Computed values

PBEsol gives the (010) surface of Al2GeSiO7 [Cm] (3.9 Å film) an ionization energy of 5.73 eV.